ωB97M-V//PBE0-D3(BJ) gives the gas-phase reaction GeH3I → GeH2I + H a bond dissociation enthalpy at 298 K of 336.4 kJ/mol, a Gibbs energy of reaction at 298 K and 1 bar of 299 kJ/mol, a Gibbs energy of reaction at 500 K and 1 bar of 273 kJ/mol and a Gibbs energy of reaction at 700 K and 1 bar of 246 kJ/mol.
ωB97M(2)//PBE0-D3(BJ) predicts that the gas-phase reaction Pt(CO)3(PEt3) → Pt(CO)2(PEt3) + CO (remark: not checked against measurements) has a bond dissociation enthalpy at 298 K of 72.8 kJ/mol.